DFT results

## L12 NiPt3 in Pm-3m, #221
r2SCAN results
remark: doubtful: it includes the strain energy of another functional's geometry
enthalpy of mixing ΔH_mix with respect to pure Fm-3m nickel and Fm-3m platinum: -83.64 meV atom⁻¹

## CuAu-type NiPt
LDA results
remark: doubtful: it includes the strain energy of another functional's geometry
enthalpy of mixing ΔH_mix with respect to pure Fm-3m nickel and Fm-3m platinum: -74.26 meV atom⁻¹